Computed values

With r2SCAN, we obtain for an O atom (bonded to 2 In and 1 Ga; 2.97 Å from the defect) at interstitial H (charge -1; as a hydroxyl; nearest metals Ga at 2.3 Å, Zn at 2.4 Å, In at 2.6 Å, Zn at 2.9 Å and In at 3.0 Å) in low-density amorphous InGaZnO4 (4.75 g/cm³) (remark: not checked against measurements; a learned potential made the glass; metals trap two of the electrons, and in HSE06 such forms are almost never as stable as charge +1; without the cell's charged background, about 0.2 eV higher per unit of positive charge; with the core hole its sign may differ) an initial-state oxygen 1s core-electron binding energy minus its mean value in the film without defects of 0.26 eV and an initial-state oxygen 1s core-electron binding energy minus that of the same atom without the defect of -0.52 eV.